First-principles data

PBEsol on r2SCAN+rVV10 geometries gives a freestanding (111)-oriented Hf0.5Zr0.5O2 thin film 2 cation layers thick, cut from the ferroelectric orthorhombic Pca2_1 phase (polar axis c, Hf and Zr in alternate planes, 1×2 cell, with 1 × (O²⁻ added on the positive face and O²⁻ taken off on the negative face) per 91 Å² cell) (remark: not checked against measurements; it may have no barrier to the lower form; only metastable) a specific surface energy (mean of both faces) of 1.45 J/m², an excess energy over the monoclinic bulk crystal (space group P21/c) of 1079.6 meV per cation, a reaction energy ΔEr for placing charges on the bare slab's two surfaces (per pair, exothermic if negative) of 2.376 eV and a vacuum level on the side the polarization points toward minus that on the opposite side of 0.38 eV.
harmonic transition-state theory on r2SCAN+rVV10//rev-vdW-DF2 gives *CH2NH → *CH2 + *NH on β-Mo2N(001) (Mo/N-terminated) (remark: the same calculation in rev-vdW-DF2 missed its lab check on barriers) a log10 of the forward rate constant in s⁻¹ at 200 °C of -4.3, a log10 of the forward rate constant in s⁻¹ at 300 °C of -1.2, a log10 of the forward rate constant in s⁻¹ at 400 °C of 1.0, a lg(k_rev/s⁻¹) at 300 °C, site-normalised, unit coverages of -5.0 and a log10 of the reactive sticking coefficient at 300 °C of 0.0.
r2SCAN+rVV10 gives bare m-ZrO2(-111) with adsorbed O2 (coverage 0.75 per nm², intact) a slab deformation energy of 0.01 eV, an adsorbate contribution to the deformation energy of 0.00 eV, an adsorbate-surface interaction energy E_int at the adsorbed geometry of -0.29 eV, an Ec^nl contribution to E_ads of -0.12 eV, a ZPE change on adsorption of 0.03 eV and a highest harmonic ν̃ of the adsorbate of 1598 cm^-1.
RPBE//rev-vdW-DF2 gives WF5 adsorbed on Si-terminated tetragonal WSi2(112) (remark: the same calculation in rev-vdW-DF2 missed its lab check on binding energies; some starts fell apart, so it may be short-lived) a harmonic-oscillator adsorption free energy at 10 Pa, 200 °C of 0.08 eV, a harmonic-oscillator adsorption free energy at 10 Pa, 300 °C of 0.38 eV and a harmonic-oscillator adsorption free energy at 10 Pa, 400 °C of 0.68 eV.
DFT-HSE06 predicts that W on Ga's site with added H near the interface of amorphous HfO2 on amorphous InGa3Zn2O8 (1.5 Å into the amorphous InGa3Zn2O8 from interface 1) (remark: one site in one model; one charge is only metastable; includes a wider rearrangement of the stack; this method missed its lab check) has an E(+3/+2) − EV, with EV of amorphous InGa3Zn2O8 of 3.97 eV and an E(+1/0) − EV, with EV of amorphous InGa3Zn2O8 of 4.28 eV.
r2SCAN on PBEsol geometries gives randomly distributed O interstitials in ruthenium monosilicide (space group Pm-3m) (6.1 per 100 lattice sites) an approximate Si share of the projected DOS at the Fermi level of 13 %, an approximate Ru share of the projected DOS at the Fermi level of 85 % and an approximate O share of the projected DOS at the Fermi level of 3 %.
scalar-relativistic r2SCAN gives a free pair of neutral ruthenium atoms (lowest electronic state found, the interaction energy over the bare nuclei's repulsion) (remark: not checked against measurements) a Coulomb screening factor for atoms 0.3 Å apart of 0.122, a Coulomb screening factor for atoms 0.35 Å apart of 0.0979, a Coulomb screening factor for atoms 0.4 Å apart of 0.0774, a Coulomb screening factor for atoms 0.45 Å apart of 0.0615, a Coulomb screening factor for atoms 0.5 Å apart of 0.0499 and a Coulomb screening factor for atoms 0.6 Å apart of 0.0341.
r2SCAN+rVV10 predicts that the etch step (*O)2SiF2 + CH2F2(g) → (*O)SiF3 + *OCH2F (CH2F2 breaking the Si-O back bond; once the site has reacted with 1 HF) on α-cristobalite SiO2(101) with 4.9 single silanols per nm² (1.63 nm² cell) (remark: charges from the smooth valence density) has a net Bader charge on the atoms originating from the gas at the transition state of -0.05 e and a total QTAIM charge of the gas-derived atoms with the reaction products adsorbed of -0.24 e.
RPBE predicts that a lone Mo adatom on the Ti-alloyed Co(0001) surface, with Ti in 25% of top-layer sites (remark: the same calculation in r2SCAN+rVV10 missed its lab check on metal adatoms; the added element's arrangement is assumed) has an Ead, free-atom reference (negative for exothermic adsorption) of -4.290 eV.
DFT-HSE06 gives V_O + 2 H near the a-Al2O3/a-InGaZn4O7 interface (0.4 Å into the amorphous Al2O3 from interface 2) (remark: one site in one model; a nearby site is lower; a lower state of another sort isn't counted; includes a wider rearrangement of the stack; an unsure charge correction; a lower structure may be missing; the passivant doesn't stay bonded at the defect; not checked against measurements) an Eb relative to 2 free H atoms (positive if bound), EF at the VBM of a-InGaZn4O7 of 9.91 eV, a total detachment energy of 2 H to free atoms, Fermi level at midgap of amorphous InGaZn4O7 of 7.44 eV and an energy released on binding 2 free H atoms, for EF = E_CBM of amorphous InGaZn4O7 of 4.96 eV.
r2SCAN+rVV10 gives free-standing Al2O3(-201) (θ parent phase, C2/m, thickness of 8 cation layers) (indexed on a 11.8 × 2.9 × 5.6 Å cell, bare) (remark: not checked against measurements) an avg. cation Bader charge, cation layer no. 1 from surface, avg. of both faces of 2.49 e, an avg. cation Bader charge, cation layer no. 2 from surface, avg. of both faces of 2.50 e, an avg. cation Bader charge, cation layer no. 3 from surface, avg. of both faces of 2.50 e and an avg. cation Bader charge, cation layer no. 4 from surface, avg. of both faces of 2.50 e.
HSE06+rVV10 on r2SCAN+rVV10 geometries predicts that Y adatom on a free-standing 1T-PtS2 monolayer containing a single top-layer S vacancy (remark: not checked against measurements; a trap on the path costs more to leave; from below, a trap on the path costs more to leave) has a penetration barrier from above, relative to the landing site of 1.87 eV and a through-sheet diffusion barrier from below, starting at the landing site of 1.41 eV.